Calculated properties

Q: What does r2SCAN meta-GGA give for the complex formed by C incorporated on the O sublattice and Ge incorporated on the Zr sublattice in baddeleyite (zirconium dioxide) (charge +2, at a 3-fold site of O, C1 symmetry, local vibrational mode: the 2nd highest of 2) (remark: its lab check passed, but had no case like this)?
A: The vibrational frequency in the harmonic approximation is 1344 1/cm, the harmonic LVM frequency (defect carbon as ¹³C instead of ¹²C) is 1312 1/cm and the harmonic LVM frequency with one ¹⁶O located 1.29 Å from the defect C replaced by ¹⁸O is 1323 1/cm.

Task: estimate the r2SCAN meta-GGA result for a Zn atom (bonded to 4 O; 2.51 Å from the defect) at an O vacancy with one H 2.8 Å away (charge -1; as H on metal; the missing O was bonded to 4 In; the metals nearest to the vacant site are In at 1.7 Å, In at 2.0 Å, In at 2.2 Å, In at 2.4 Å and Ga at 3.4 Å) in amorphous In-Ga-Zn-O (In:Ga:Zn = 3:2:1) (remark: such values missed their lab check; a learned potential made the glass; it may ionize in a larger cell; metals trap two of the electrons, and in HSE06 such forms are almost never as stable as charge +1).
Answer: ⁶⁷Zn quadrupolar coupling constant C_Q 31.4 MHz and quadrupolar asymmetry parameter η<sub>Q</sub> 0.12

Task: estimate the HISS result for a regular Si atom (as a self-trapping site) near the interface of amorphous HfO2 on amorphous SiO2 (2.2 Å into the amorphous SiO2 from interface 1, at a site bonded to 4 O) (remark: one site in one model; one charge is only metastable; the same calculation in HSE06 missed its lab check).
Answer: (0/-1) charge transition level above the a-HfO<sub>2</sub> VBM 6.53 eV

Q: What does DD-r²SCAN give for C on O's site in hexagonal La2O3 (P-3m1) (net spin 1 μB at charge +5 and 0 μB at charge +4, in a metastable form at charge +4) (remark: one charge is never the lowest (negative U); an unsure charge correction; the host also self-traps holes; such values missed their lab check)?
A: The spectral width of the emission at T = 0 K (h⁺ capture, initial q = +4) is 0.65 eV.

Q: What does HSE06 hybrid DFT give for Sc incorporated on the Y sublattice in cubic yttria (on Y bonded to 6 O at 2.28 Å on average, magnetization 1 μB per cell at charge +1 and 0 μB per cell at charge 0) (remark: such energies were too low in their lab check)?
A: The vertical PL energy, conduction band electron captured by the defect at q = +1 is 4.08 eV.

Q: What does LAK on r²SCAN geometries give for an O atom (bonded to 4 In; 3.07 Å from the defect) at an O vacancy (charge +2; the missing O was bonded to 3 In and 1 Zn; nearest metals Zn at 2.2 Å, In at 2.4 Å, In at 2.5 Å, In at 2.6 Å and In at 3.0 Å) in amorphous In-Ga-Zn oxide (In:Ga:Zn = 5:1:3) (remark: such values missed their lab check; a learned potential made the glass)?
A: The ¹⁷O quadrupolar coupling constant C_Q is 2.75 MHz.

Q: What does HSE06 hybrid DFT give for the complex formed by Al incorporated on the Si sublattice and F incorporated on the O sublattice in disilicon dinitride oxide (Cmc2<sub>1</sub>) (charge -1, spin 1/2, about C1 symmetry, nucleus: Si with 1 O at 1.63 Å and 3 N at 1.71 to 1.73 Å, 3.1 Å from the atom with the most spin) (remark: this charge is never the stable one)?
A: The Voronoi spin population of the atom is 0.015 electrons, the N<sub>s</sub>↑ − N<sub>s</sub>↓ in the atom's PAW sphere is 0.004 electrons, the PAW-sphere p spin population of the atom is 0.006 electrons and the N<sub>d</sub>↑ − N<sub>d</sub>↓ in the atom's PAW sphere is 0.003 electrons.

Q: What does DFT (PBEsol) give for Nb 5-atom cluster supported on TiN(111) with a complete O layer occupying the next layer of N sites (most favorable adsorption geometry found, cluster unreacted with the surface) (remark: the same calculation in r2SCAN+rVV10 missed its lab check; a larger cell may hold a lower, longer shape; rests on an intact structure that is metastable against reacting with the surface; an idealized termination)?
A: The energy to remove one atom from the cluster as an isolated adatom is -0.63 eV.

Task: estimate the PBEsol ΔSCF on r²SCAN+rVV10 geometries result for an O atom (in C4H10AlO; bonded to C and Al; accepting an H bond from N) of the adsorbed product of the step N-H* + AlMe2(OiPr) → N-AlMe(OiPr)* + CH4 on α-cristobalite SiO2(101) with 4.9 NH2 per nm² (coverage 0.61 per nm²) (remark: its lab check passed, but had no case like this; one of several forms of this termination; the surface is metastable, as it has a lower form; the product may have lower forms).
Answer: BE(O 1s) relative to E<sub>vac</sub> of the surface prior to adsorption (single-line experimental calibration) 535.17 eV and O 1s core-level shift with respect to the substrate line -1.18 eV

Q: What does transition-state theory on HSE06-D3(BJ)//r²SCAN+rVV10 give for the reaction N-SiH2(NHtBu)* + NH2 → N-SiH(NHtBu)* + NH3 (hydrogen abstraction by a radical; following N-H* + SiH2(NHtBu)2 → N-SiH2(NHtBu)* + tBuNH2; the grafted Si is bonded to one NH of the surface) on (0001) face of β-Si<sub>3</sub>N<sub>4</sub> bearing 6.0 NH<sub>2</sub> and 6.0 NH per 100 Å² (calculated in a cell of 1.50 square nanometers) (remark: not checked against measurements)?
A: The decadic logarithm of the unimolecular rate constant (s⁻¹) for reaction of the adsorbed complex at 300 °C is 11.6 and the decadic logarithm of the unimolecular rate constant (s⁻¹) for reaction of the adsorbed complex at 400 °C is 11.7.

Q: What does r2SCAN meta-GGA give for an O atom (bonded to 2 In, 1 Ga and 1 Zn; 3.79 Å from the defect) at interstitial H (charge +1; as a hydroxyl; nearest metals In at 2.5 Å, In at 2.6 Å, Ga at 2.9 Å, In at 3.2 Å and In at 3.5 Å) in low-density a-InGaZnO<sub>4</sub> model with ρ = 5.53 g·cm⁻³ (remark: not checked against measurements; a learned potential made the glass; without the cell's charged background, about 0.2 eV higher per unit of positive charge; with the core hole its sign may differ)?
A: The O 1s BE shift (initial state only) vs. mean O BE of the defect-free film is 0.54 eV and the initial-state chemical shift of the O 1s XPS binding energy from the same atom's defect-free value is 0.24 eV.

Q: What does r²SCAN with half a core hole give for an O atom (neighbours Zn at 1.84 Å (which has 3 O), Zn at 1.89 Å (4 O), Zn at 1.94 Å (4 O); 2.89 Å from the defect) at an O vacancy (charge 0; the missing O was bonded to 1 Ga and 2 Zn; nearest metals Ga at 1.6 Å, Zn at 1.7 Å, Zn at 2.4 Å, Zn at 2.8 Å and Zn at 2.8 Å) in a-GaZnO (Ga:Zn = 1:5) (broadened by 1 eV, energy scale aligned to the experimental peak of ZnO) (remark: such values missed their lab check; a learned potential made the glass)?
A: The rising-edge energy at 0.25 Mb in the O K-edge absorption spectrum is 531.05 eV, the O K-edge absorption centroid position in the 528–548 eV window is 538.67 eV, the O K-edge NEXAFS peak position (1st of 2) is 536.5 eV and the O K-edge absorption peak energy (2nd of 2 peaks) is 544.6 eV.

Q: What does r²SCAN on HSE06 geometries give for Nb on Hf's site next to a vacancy of O in monoclinic HfO2 (P21/c) (charge -2, spin 1/2, on the O site with 4 Hf at a mean 2.20 Å, about C1 symmetry, nucleus: Hf with 7 O at 2.04 to 2.28 Å, 3.45 Å from the atom with the most spin)?
A: The Voronoi spin population of the atom is 0.002 electrons.

Task: estimate the r²SCAN+rVV10 result for the etch step PF3(g) → F (on 1 Ga) + PF2 (on 1 P) (PF3 breaking its P-F bond) on GaP(110) at zero adsorbate coverage (simulation cell with a 1.25 nm² cross-section parallel to the surface).
Answer: atomic charge of the reacting Ga atom at the transition state from Bader analysis 1.17 e, atomic charge of the reacting P atom at the transition state from Bader analysis 1.86 e and atomic charge of the reacting F atom at the transition state from Bader analysis -0.74 e

Task: estimate the RPBE on r²SCAN geometries result for Bi_Ti in a-Ru<sub>50</sub>Ti<sub>50</sub> (averaged over sites) (remark: not checked against measurements; a learned potential made the glass; only 1 site gave a value).
Answer: formation energy of the substitutional atom, bulk Bi and Ti references 1.95 eV

Task: estimate the r²SCAN on r²SCAN+rVV10 geometries result for an N atom (in C9H24N3Ti; bonded to 2 C and Ti; one of 3 alike) of the adsorbed product of the step O-H* + Ti(NEtMe)4 → O-Ti(NEtMe)3* + HNEtMe on OH-terminated anatase TiO<sub>2</sub>(001) (4.7 terminal OH nm⁻²) (at a coverage of 0.78/nm²) (remark: the real surface's full reconstruction is left out; the product may have lower forms).
Answer: Bader charge on N in the ground state -1.25 e, Bader charge of N with the core hole (hole charge included) -1.18 e and extra electrons in the adsorbate's Bader volumes with the core hole relative to the ground state (overestimate of charge transfer) 0.12

Task: estimate the r²SCAN+rVV10 result for the band of the bend of OH bonded to three Zn (the higher in wavenumber of 2 such; 4 modes per cell) at the reacting site before the step O-H* + HfCl4 → O-HfCl3* + HCl on hydroxylated wurtzite ZnO(0001), with 5.6 bridging OH per nm² (1.1 nm² cell) (remark: not checked against measurements; the slab has an unscreened polarization field).
Answer: infrared intensity I<sub>⊥</sub> (per cell, field perpendicular to the surface plane) 3.3 km/mol

Task: estimate the PBEsol on HSE06 geometries result for C on P's site next to Cd on In's site in zinc-blende InP (F-43m) (charge -1, spin 1/2, about C3v symmetry, nucleus: In with 4 P at 2.55 to 2.56 Å, 4.68 Å from the atom with the most spin, mean of 3 alike).
Answer: Voronoi spin population of the atom 0.000 electrons

Task: estimate the r²SCAN+rVV10//rev-vdW-DF2 result for the reaction Ru(EtCp)2* → Ru(EtCp)* + (EtCp)* on Ru(0001) precovered with 3.8 CO per nm² (1.59 nm² of surface per periodic cell) (remark: the same calculation in rev-vdW-DF2 missed its lab check on clean surfaces' barriers; the saddle is mainly another motion than the bond's breaking).
Answer: activation energy from the adsorbed reactant 1.23 eV

Q: What does r2SCAN meta-GGA give for Zn<sub>2</sub>SnO<sub>4</sub> (P<sub>4122</sub>) with substitutional Sb_Sn on 6.25% of Sn sites, 7.7×10²⁰ /cm³ (periodic charge-neutral doping, pristine r2SCAN lattice constants) (remark: not checked against measurements)?
A: The spin-orbit-induced change in the band-filling energy E<sub>F</sub> − E<sub>c</sub> of the undoped host at equivalent rigid-band electron doping is 0.000 eV.

Task: estimate the LAK on r²SCAN geometries result for an In atom (bonded to 6 O; 3.61 Å from the defect) at an O vacancy (charge 0; the missing O was bonded to 3 In and 2 Zn; nearest metals In at 1.5 Å, In at 2.3 Å, In at 2.4 Å, Zn at 2.4 Å and Zn at 2.5 Å) in amorphous In-Ga-Zn oxide (In:Ga:Zn = 4:1:1) (remark: such values missed their lab check, which had only other elements; a learned potential made the glass).
Answer: nuclear quadrupole interaction constant C_Q(¹¹⁵In) 120 MHz

Q: What does DFT (PBEsol) give for a single Co adatom on Ta(110) with Pt in a quarter of its top layer (remark: not checked against measurements; may be too low, as the atom has already sunk at this saddle; the added element's arrangement is assumed)?
A: The adatom–substrate atom exchange barrier is 0.657 eV.

Q: What does BEEF-vdW on rev-vdW-DF2 geometries give for an ordered monolayer of the phosphonic acid C4H11O3P (R-PO(OH)2 → RPO3H* + ½ H2, R = butyl) on bare TiC(100) (4.29 molecules per nm², 2 per cell) (remark: not checked against measurements)?
A: The per-molecule reaction energy ΔE<sub>r</sub> (from the uncoated surface and gaseous reactant, ΔE<sub>r</sub> < 0 favorable) is -1.54 eV and the φ (uncoated substrate) is 4.65 eV.

Q: What does RPBE//rev-vdW-DF2 give for CH2CCC adsorbed on Ni/Si-terminated NiSi(111) precovered with 13.0 Si per nm² (1.16 nm² cell) (remark: the same calculation in rev-vdW-DF2 missed its lab check on clean surfaces; the surface itself rearranges; the clean surface was searched harder than the layer)?
A: The adsorption energy penalty vs. the clean surface (positive = weaker binding) is 1.06 eV.